DFT results

compound	symmetry	theory	remark	highest zone-center phonon frequency [cm-1]
VNi7	Fm-3m	PBEsol	without LO-TO splitting	313
Sc6YGaN8	C2	PET-OMAD-S (machine-learned potential)	without LO-TO splitting	671
Al2Se3S2	Cm	MACE-MPA-0+D3(BJ) (machine-learned potential)	without LO-TO splitting	447
Nb2Pt2S7Te	Pm	rVV10	without LO-TO splitting	375